An O atom (bonded to 1 In and 2 Ga; 3.76 Å from the defect) at an O vacancy (charge +2; the missing O was bonded to 1 In, 1 Ga and 1 Zn; nearest metals Zn at 2.0 Å, In at 2.3 Å, Ga at 2.9 Å, Zn at 3.2 Å and Ga at 3.3 Å) in low-density amorphous InGaZnO<sub>4</sub> (4.75 g/cm³) was studied in r²SCAN (remark: not checked against measurements; a learned potential made the glass; without the cell's charged background, about 0.2 eV higher per unit of positive charge; with the core hole its sign may differ), where its initial-state O 1s binding-energy shift (relative to its element's mean in the defect-free film) equals 0.21 eV and its initial-state O 1s binding-energy shift (relative to the same atom without the defect) equals 0.41 eV.